Computed values

Compound; Space group; System; Theory; Remark; Result
monoclinic sodium bismuth tungsten sulfide (NaBiW2S8); C2/m; -; PBEsol; -; volume per atom 22.2 Å3/atom
KNaBeGeCl6; R3; -; HSE06; -; volume per atom 29.4 Å3/atom
orthorhombic Sc3PtGaAl2SnGe; Ima2; -; MS-PBEl; -; density of states within about 0.4 eV of the Fermi energy 0.450 states/eV per atom
tetragonal GdSBr; P4/nmm; -; HSE06; -; calculated VBM–CBM gap 1.48 eV
monoclinic intermetallic HfAu4Ag; C2/m; -; PBEsol; -; "mass density 16.94 g/cm3; mean nearest-neighbour distance 2.842 angstrom; unit cell dimension a 9.256 angstrom; unit-cell edge length b 3.755 angstrom; lattice parameter c 6.421 angstrom; conventional unit cell angle β 109.3 degrees"
monoclinic C5FeO5; C2/c; pressure: 4 GPa; rVV10; doubtful; hole effective mass mh* harmonically averaged over directions 5.142 m₀
monoclinic intermetallic AgZnBi; C2/m; +2.4% (010) biaxial strain, out-of-plane dimension fixed; PBEsol; -; "density of states within about 0.2 eV of the Fermi energy 0.231 states/eV per atom; strain-induced change in total energy 9.605 meV per atom; mean in-plane stress (negative in compression) 2.737 GPa"
Ba2HfMoO6; Fm-3m; -; r2SCAN; -; "unit cell dimension a 8.205 angstrom; mass density 7.758 g/cm3; mean nearest-neighbour distance 2.203 angstrom"
triclinic C14H14NiO16; P-1; -; LDA; doubtful: it includes the strain energy of another functional's geometry; formation energy from the elements -0.89 eV atom⁻¹
trigonal intermetallic Mg3Pd4Hg2; P-3m1; -; HSE06; -; volume per atom 17.0 Å3/atom
CrV2MoO6; R3; -1.6% biaxial strain in the (0001) plane; HSE06; doubtful; highest spin moment of any atom 2.635 Bohr magnetons
Zn2LaBiO6; R-3; +5.4% shear strain between [11-20] and [1-100]; vdW-DF-C09; -; calculated VBM–CBM gap 1.72 eV
cubic lanthanum nitride (LaN2); Fm-3m; -; r2SCAN; -; volume per atom 16.5 Å3/atom
rhombohedral HgMg3S2Te2; R3m; -; MACE-MPA-0 (machine-learned potential); -; volume per atom 29.4 Å3/atom
Sc5P4S; I4/mmm; at 3 GPa; EV93; -; density of states within about 0.2 eV of the Fermi energy 0.197 states/eV per atom
tetragonal magnesium copper bismuth antimonide (Mg2Cu2BiSb); P-4m2; -; r2SCAN; -; bulk elastic modulus 69 GPa